Computed values

## zinc-blende GeSi [F-43m], Cu on Si's site, in the growth that favours it most, with chemical potentials relative to the elements of -0.1 eV for Cu and 0 eV for Si
r2SCAN with HSE06 band edges results
remark: the defect may not keep this charge in a larger cell; not checked against measurements
ΔEf(q = -3) with the Fermi energy at the VBM: 4.66 eV

## Ta2Si [I4/mcm], interstitial Si
RPBE + dilute-defect thermodynamics results
remark: not checked against measurements; a host atom left its site as it relaxed
E_f,eff (low T, stoichiometric composition): 5.03 eV

## aqueous cleavage of the Si-Si bond of Si(OH)-Si under the dimer of a nine-atom cage cut from Si(100) and capped with H (a cluster model of silicon) by water, neat H₂O, direct path not via an adduct, 3 added explicit H₂O
r2SCAN-D4/SMD//B3LYP-D4 results
remark: this method missed its lab check
complexation free energy at 25 °C (reactant complex minus separated reactants): 9.4 kJ mol⁻¹
G_TS1 − ΣG(isolated reactants) at 25 °C (forming Si–O and breaking Si–Si with H transfer): 87.9 kJ mol⁻¹
Gibbs energy with respect to the infinitely separated reactants of the intermediate with the bond cleaved and a new group attached to the centre at 25 °C: 72.9 kJ mol⁻¹
free energy of the second transition state (2 hydrogen transfers) with respect to the isolated reactants at 25 °C: 65.5 kJ mol⁻¹
Gibbs free energy of the product complex relative to the separated reactants at 25 °C: -70.0 kJ mol⁻¹

## near-interfacial V_O in an amorphous ZrO2/Al2O3 bilayer, both layers amorphous, 5.2 Å into the amorphous Al2O3 from interface 1, total charge +1, reaction: H in the O vacancy → the vacancy + H on a nearby anion
HISS results
remark: one path at one site in one model; not checked against measurements
forward activation energy: 1.68 eV
reverse reaction barrier: 1.24 eV
ΔE = E_final − E_initial: 0.44 eV

## Ga(acac)3 in the solid state, hypothetical P21/c molecular crystal with 4 formula units in the primitive cell, packing taken from the Al analog
rev-vdW-DF2 results
remark: this method missed its lab check on differences between like compounds
ZPE(gas) − ZPE(crystal): -6.5 kJ mol⁻¹

## the aqueous cleavage of the P-O bond of PO(OH)2-OSi(OH)3 (a cluster model of phosphosilicate glass) by HF with H3O⁺, 3 further explicit waters, etchant at 1 mol/L, its parts already together, associative path
ωB97M-V/SMD//B3LYP-D4 results
remark: this method missed its lab check
product complex (PC) electronic energy relative to infinitely separated reactants: -74.9 kJ mol⁻¹

## amorphous oxide with a metal composition of In:Ga:Zn = 1:1:2, Zn atom (bonded to 4 O; to 5 O without the defect; 3.67 Å from the defect) at interstitial H (charge -1; as a hydroxyl; nearest metals Zn at 2.4 Å, Ga at 2.6 Å, Ga at 2.7 Å, Zn at 3.0 Å and Ga at 3.0 Å)
r2SCAN meta-GGA results
remark: not checked against measurements; a learned potential made the glass; metals trap two of the electrons, and in HSE06 such forms are almost never as stable as charge +1; without the cell's charged background, about 0.2 eV higher per unit of positive charge; with the core hole its sign may differ
initial-state ΔBE(Zn 1s) vs. the Zn mean in the defect-free film: 0.00 eV
ΔEB(Zn 1s, initial state) with respect to the same site in the defect-free cell: 0.23 eV

## neutral Cl atom interacting with a neutral Kr atom in vacuum, lowest electronic state obtained, classical binary collision, repulsive part of the potential only, energy in the centre-of-mass frame
scalar-relativistic r2SCAN results
remark: not checked against measurements
elastic momentum-transfer cross section Qm at 100 eV: 4.10 Å²
elastic momentum-transfer cross section Qm at 300 eV: 2.39 Å²
elastic momentum-transfer cross section Qm at 1000 eV: 1.14 Å²
elastic momentum-transfer cross section Qm at 3000 eV: 0.543 Å²

## amorphous In-Zn oxide (In:Zn = 1:1), Zn atom (bonded to 4 O; 3.73 Å from the defect) at interstitial H (charge -1; as a hydroxyl; nearest metals Zn at 2.5 Å, Zn at 2.6 Å, Zn at 2.7 Å, In at 2.8 Å and Zn at 3.0 Å)
r2SCAN meta-GGA results
remark: such values missed their lab check; a learned potential made the glass; it may ionize in a larger cell; metals trap two of the electrons, and in HSE06 such forms are almost never as stable as charge +1; includes a lasting rearrangement of the glass
QCC C_Q for Zn-67: 25.5 MHz
electric-field-gradient (EFG) asymmetry η: 0.81

## the gas-phase dissociation TeOBr → TeO + Br
CCSD(T)//ωB97X-D3(BJ) results
remark: not checked against measurements
energy required to break the bond at T = 0 K: 2.00 eV

## InGaZnO4 (amorphous, low density, 5.53 g/cm³), O atom (bonded to 3 In at 2.06 to 2.10 Å), quenched sample no. 4, free of defects
r2SCAN with semicore states results
remark: such values missed their lab check; a learned potential made the glass
¹⁷O C_Q: 3.78 MHz

## Si2H6 on a Si(100)-(2×1) slab whose dimer atoms each carry one F, intact molecule, surface coverage 0.85 nm^-2
r2SCAN+rVV10 results
remark: at best metastable, as a reacted form is lower in r2SCAN+rVV10
shortest nonbonded distance from Si of the adsorbed species to F of the substrate surface: 2.95 Å
largest Δd(Si-Si) on adsorption: 0.014 Å
largest change in Si-H bond length on adsorption: 0.012 Å

## gaseous Al(NEt2)3⁺, doublet, cation of: tris(diethylamido)aluminium
ωB97X-D3(BJ) results
ZPE: 11.423 eV

## Cu_6 supported on α-cristobalite SiO2(101) with Si-CH3 groups at a coverage of 4.9 nm⁻², putative global minimum, unreacted with the surface
GGA-PBEsol results
remark: the same calculation in r2SCAN+rVV10 missed its lab check; a lower flat form between the capping groups may have been missed; a cluster changed between flat and heaped in this method
energy gain per atom on clustering of isolated adatoms (positive if clustering is favorable): 1.95 eV
single-atom removal energy, referenced to an isolated adatom on the surface: 2.95 eV
energy per metal atom referenced to the bulk phase of the metal: 1.78 eV
cluster binding energy per atom with respect to atoms in vacuum (> 0 if bound): 2.30 eV
energy to split into supported clusters of 4 and 2 atoms: 2.45 eV
energy to split into supported clusters of 3 and 3 atoms: 3.49 eV

## non-crystalline W36Si24N40, generated by the melt-quench method, ionic motion neglected
LDA + Kubo-Greenwood on PBEsol geometries results
remark: the same calculation in r2SCAN missed its lab check on glasses; the true value may be far higher, owing to localization; such Si-rich glasses come out far too low; a learned potential made the glass
residual resistivity: 405 μΩ-cm

## an isolated pair of neutral Mg and Hf atoms, lowest electronic state found, head-on collision, by centre-of-mass energy
scalar-relativistic Hartree-Fock results
remark: not checked against measurements; lacks spin-orbit coupling, which matters here
turning-point distance for a collision energy of 1 eV: 2.469 Å
turning-point distance for a collision energy of 3 eV: 2.107 Å
turning-point distance for a collision energy of 10 eV: 1.684 Å
turning-point distance for a collision energy of 30 eV: 1.340 Å
turning-point distance for a collision energy of 100 eV: 1.022 Å

## the reaction AlCl2* → AlCl* + Cl* on Mo(110)
rev-vdW-DF2 results
remark: this method missed its lab check
reaction barrier measured from the adsorbed reactant: 0.02 eV

## cation–anion co-doped tetragonal HfO2 (P42/nmc) with V on 6.25% of cation sites and N on 3.12% of anion sites, unstressed, disorder represented by a single Hf30V2O62N2 quasirandom cell
r2SCAN meta-GGA results
remark: not checked against measurements; the tetragonal cell is distorted, and is tetragonal only on average
calculated VBM–CBM gap (counting any defect levels): 2.88 eV

## 2H-WS2 [P63/mmc], Ge on W's site
r2SCAN+rVV10 with HSE06 band edges results
most positive stable charge state: 0.00 e
q_min (lowest stable charge state): -2 e

## wurtzite GaN with Ca on 16.7% of the cation sites and Hf on 16.7% of the cation sites, stress-free, one quasi-random Ga32Ca8Hf8N48 cell
r2SCAN+rVV10 results
remark: the same calculation in HSE06 missed its lab check
calculated VBM–CBM gap (counting any defect levels): 1.67 eV

## (311)-oriented cobalt disilicide surface [Fm-3m], fluorite-type structure, 16.0 Å slab, relaxed in the 1×1 cell, cut between atomic planes 0.40 Å apart, with Co outermost on one side and Si on the other, on the side cut with Co outermost, for the Co atom 1.24 Å below the outermost atom
r2SCAN meta-GGA results
remark: may be of another magnetic state; r2SCAN probably overstates the clean faces' magnetism
out-of-plane displacement Δz from the bulk site (positive outward): 0.00 Å
in-plane shift Δr∥ from the bulk lattice site: 0.05 Å
q_Bader: -0.94 e
shortest cobalt-silicon distance: 2.277 Å

## Si32P4O74 model of phosphosilicate glass with one phosphorus atom per eight silicon atoms, reaction P-O + NH3 → P-NH2 + H-O of one molecule with one P-O bond, one site chosen for a low-lying TS, d(P–O) = 1.58 Å, ∠P–O–P = 132°, 4 O on the attacked P, 2 P on the leaving O
r2SCAN+rVV10 results
remark: this method missed its lab check on reaction energies; the glass is a bond-switching model
overall reaction energy from the free gas molecule and guest-free glass to the product (negative if downhill): -0.21 eV

## gas-phase dissociation SnF4(SMe2) → SnF3(SMe2) + F
PBE0-D3(BJ)//ωB97X-D3(BJ) results
remark: not checked against measurements
energy required to break the bond at T = 0 K: 4.50 eV

## non-crystalline Ga2O3, O atom (bonded to 3 Ga; 3.01 Å from the defect) (the lower in coupling of 2 such) at an O vacancy holding two H (charge 0; as two H on metals; the missing O was bonded to 3 Ga; nearest metals Ga at 1.8 Å, Ga at 1.8 Å, Ga at 2.5 Å, Ga at 3.1 Å and Ga at 3.5 Å)
r2SCAN meta-GGA results
remark: such values missed their lab check; a learned potential made the glass
¹⁷O C_Q: 5.55 MHz
electric-field-gradient (EFG) asymmetry η: 0.26

## W (110), bare, reaction Mo(NtBu)2(NMe2)2 → Mo(NtBu)(NMe2)2* + NtBu* (Mo(NtBu)2(NMe2)2 = bis(tert-butylimido)bis(dimethylamido)molybdenum) at a full inhibitor layer of butanal (bound by butanal → C4H7O* + ½ H2; 4.0 per nm²), less one molecule per cell,, 1.48 nm² of surface per supercell
optB88-vdW//r2SCAN+rVV10 results
remark: not checked against measurements; an unconfirmed saddle; its electronic state is in doubt
transition-state energy referenced to the reactants at infinite separation: 1.19 eV
surface reaction barrier starting from the adsorbed state: 2.46 eV
shift of the transition-state energy by the inhibitor, inhibited less uninhibited surface, each at its best site: 5.69 eV

## amorphous In-Zn oxide (In:Zn = 1:3), In atom (bonded to 5 O; 2.03 Å from the defect) at an O vacancy (charge +2; the missing O was bonded to 3 In and 1 Zn; nearest metals In at 2.0 Å, In at 2.2 Å, In at 2.6 Å, Zn at 2.8 Å and Zn at 2.9 Å)
r2SCAN meta-GGA results
remark: such values missed their lab check, which had only other elements; a learned potential made the glass; includes a lasting rearrangement of the glass
¹¹⁵In quadrupole coupling C_Q (eQV_zz/h): -315 MHz
electric-field-gradient (EFG) asymmetry η: 0.78

## the gas-phase reaction MgCp(iBu) → MgCp + iBu
a collision-limit estimate on ωB97M-V//PBE0-D3(BJ) results
remark: not checked against measurements
maximum possible log10 k∞ at 200 °C, k∞ in s⁻¹: -10.5
maximum possible log10 k∞ at 300 °C, k∞ in s⁻¹: -5.3
maximum possible log10 k∞ at 400 °C, k∞ in s⁻¹: -1.7

## RuH2(PF3)3 adsorbed on Ru/Si-terminated CsCl-type RuSi(110)
rev-vdW-DF2 results
Bader net charge Q_ads: -0.37 e
change in work function due to adsorption of one adsorbate per 1.7 nm²: 0.06 eV
harmonic ν_max of the adsorbate: 1338 cm-1

## gas-phase ligand-exchange reaction TiCl4 + SiH(CH3)3 → TiHCl3 + SiCl(CH3)3
ωB97X-D3(BJ) results
entropy of activation at 298 K with respect to the free reactants (singlet channel, 1 bar standard state): -151.4 J/(mol K)
ZPVE term in the enthalpy barrier for the singlet channel with respect to infinitely separated reactants: 2.7 kJ mol⁻¹

## gaseous AsH(NHMe)2, name: bis(methylamino)arsine
ωB97M-V without VV10//ωB97X-D3(BJ) results
remark: not checked against measurements
rotationally averaged electronic polarisability in the static limit: 11.3 Å^3

## O2 adsorbed on the Rh (211) facet
detailed balance with unit sticking on optB88-vdW//rev-vdW-DF2 results
remark: the same calculation in rev-vdW-DF2 missed its lab check on binding energies; some starts fell apart, so it may be short-lived
log₁₀ of the desorption rate coefficient in s⁻¹ at 200 °C: -6.9
log₁₀ of the desorption rate coefficient in s⁻¹ at 300 °C: -2.8
log₁₀ of the desorption rate coefficient in s⁻¹ at 400 °C: 0.0

## gas-phase reaction Mn(iPr-amd)2 → Mn(iPr-amd) + iPr-amd, iPr-amd: N,N'-diisopropylacetamidinato
a collision-limit estimate on r2SCAN-D4//PBE0-D3(BJ) results
remark: not checked against measurements
maximum possible log10 k∞ at 200 °C, k∞ in s⁻¹: -20.7
maximum possible log10 k∞ at 300 °C, k∞ in s⁻¹: -13.4
maximum possible log10 k∞ at 400 °C, k∞ in s⁻¹: -8.3